Calculated properties

Task: estimate the rev-vdW-DF2 result for the reaction MoO2Br2* + H* → MoO2Br* + HBr* on Mo(110) precovered with 10.7 H per nm² (1.12 nm² cell) (remark: this method missed its lab check on clean surfaces' barriers; only an estimate, as no saddle converged; the clean surface's value is doubtful).
Answer: transition-state destabilization relative to the clean surface, both energies referenced to the gas (positive = less stable) 1.82 eV

Task: estimate the RPBE//rev-vdW-DF2 result for the reaction Ru(acac)2(CO)2* → Ru(CH3C(O)CHC(CH2)O)(acac)(CO)2* + H* on Ru(0001) precovered with 1.9 acac per nm² (1.59 nm² cell, acac: acetylacetonate).
Answer: transition-state destabilization relative to the clean surface, both energies referenced to the gas (positive = less stable) 1.85 eV